Simulation summary

1. diamond (C), interstitial molybdenum (Mo<sub>i</sub>) diffusion, path: the lowest for long-range travel, charge 0: PBEsol E<sub>m</sub> 3.78 eV
2. NbSi<sub>2</sub> (P6<sub>2</sub>22), interstitial palladium (Pd<sub>i</sub>) diffusion: optB86b-vdW on r2SCAN geometries (remark: not checked against measurements) migration barrier E<sub>m</sub> (∥ [100]) 1.28 eV, migration energy for three-dimensional diffusion 1.63 eV, dissolution energy of Pd at the rate-limiting saddle point (reference: bulk palladium) 3.82 eV